DFT results

Task: estimate the MACE-MPA-0 (machine-learned potential) result for Sn substituting for Ge in Sr2Cu3Ga4Ge (space group P-4m2) (1 in 4).
Answer: substitution energy E_sub 0.1 eV

Task: estimate the PBEsol result for substitutional boron on the nitrogen site (next to 3 Hf and 3 Sc) in Sc5Hf3N8 (space group R-3m, #166) (1 in 16).
Answer: substitution energy E_sub 3.7 eV